DFT results

PBEsol+DMFT run on orthorhombic CrAu₅ (space group Cmmm), -1.2% uniaxial strain along [010] finished: largest lasting moment of a d shell in the paramagnet = 4.445 μB, largest instantaneous moment of a d shell = 4.512 μB
PBEsol+DMFT run on trigonal Ni₂Cu (space group P3̄m1), +0.75% biaxial strain in the (0001) plane finished: largest lasting moment of a d shell in the paramagnet = 0.293 μB, largest instantaneous moment of a d shell = 1.020 μB, mass enhancement of the quasiparticles = 2.209
PBEsol+DMFT run on orthorhombic CoPd (space group Pmma) finished: largest lasting moment of a d shell in the paramagnet = 1.655 μB, largest instantaneous moment of a d shell = 1.903 μB, mass enhancement of the quasiparticles = 4.838
PBEsol+DMFT run on NbVI6 (space group P-31m), -1.5% uniaxial strain along [11-20] finished: largest lasting moment of a d shell in the paramagnet = 2.856 μB, largest instantaneous moment of a d shell = 3.052 μB
PBEsol+DMFT run on orthorhombic Fe₂Co₃PdNi₂ (space group Cmmm) finished: largest lasting moment of a d shell in the paramagnet = 2.386 μB, largest instantaneous moment of a d shell = 2.672 μB
PBEsol+DMFT run on cubic Mn (space group Pm3̄n) finished: largest lasting moment of a d shell in the paramagnet = 0.638 μB, largest instantaneous moment of a d shell = 2.112 μB, mass enhancement of the quasiparticles = 1.778
PBEsol+DMFT run on cubic VF₃ (space group Pm3̄m) finished: largest lasting moment of a d shell in the paramagnet = 1.958 μB, largest instantaneous moment of a d shell = 2.078 μB
PBEsol+DMFT run on wolframite-type NiMoO₄ (space group P2/c), -0.8% uniaxial strain along [010] finished: largest lasting moment of a d shell in the paramagnet = 1.836 μB, largest instantaneous moment of a d shell = 1.886 μB
PBEsol+DMFT run on orthorhombic MnPtCo₃Ni₃ (space group Amm2), +1% biaxial strain in the (010) plane finished: largest lasting moment of a d shell in the paramagnet = 3.353 μB, largest instantaneous moment of a d shell = 3.558 μB
PBEsol+DMFT run on orthorhombic Co₂C (space group Pnnm) finished: largest lasting moment of a d shell in the paramagnet = 0.214 μB, largest instantaneous moment of a d shell = 1.448 μB, mass enhancement of the quasiparticles = 1.497
PBEsol+DMFT run on HfTa2Fe3 (space group P4/mmm), on the lattice of NbTa2Fe3 finished: largest lasting moment of a d shell in the paramagnet = 0.782 μB, largest instantaneous moment of a d shell = 1.830 μB, mass enhancement of the quasiparticles = 1.928
PBEsol+DMFT run on hexagonal Ni₃Pt (space group P6₃/mmc), on the lattice of Ni3Fe finished: largest lasting moment of a d shell in the paramagnet = 0.254 μB, largest instantaneous moment of a d shell = 1.037 μB, mass enhancement of the quasiparticles = 1.762
PBEsol+DMFT run on rhombohedral Li₃CuF₆ (space group R3) finished: largest lasting moment of a d shell in the paramagnet = 1.791 μB, largest instantaneous moment of a d shell = 1.840 μB
PBEsol+DMFT run on tetragonal CoNi₇Si₂ (space group I4/mmm) (remark: not the ground state) finished: largest lasting moment of a d shell in the paramagnet = 1.450 μB, largest instantaneous moment of a d shell = 1.810 μB, mass enhancement of the quasiparticles = 3.020
PBEsol+DMFT run on rhombohedral Ni₃InSnS₂ (space group R3̄m) finished: largest lasting moment of a d shell in the paramagnet = 0.051 μB, largest instantaneous moment of a d shell = 0.982 μB, mass enhancement of the quasiparticles = 1.213
PBEsol+DMFT run on tetragonal CaMn₂P₂ (space group I4/mmm), -1% biaxial strain in the (001) plane finished: largest lasting moment of a d shell in the paramagnet = 1.048 μB, largest instantaneous moment of a d shell = 2.128 μB, mass enhancement of the quasiparticles = 2.459